First-principles data

Q: What does BEEF-vdW give for Bi1 Hf4 Sb3 Zn4 (I4mm)?
A: The density of electronic states g(E) within roughly 0.4 eV on either side of the Fermi level is 0.398 states/eV per atom.

Task: estimate the DFT (PBEsol) result for In2TeS (Pmn21).
Answer: average nearest-neighbor distance around Te (CN = 3) 2.851 Å

Task: estimate the CHGNet 0.3.0 (machine-learned potential) result for T′-phase lanthanum copper oxide.
Answer: lowest q = 0 optical phonon frequency ν_opt (minus sign if imaginary) 90.28 cm⁻¹

Q: What does SCAN give for WMoSi2C4 (P3m1)?
A: The density of electronic states g(E) within roughly 0.2 eV on either side of the Fermi level is 0.376 states/eV per atom.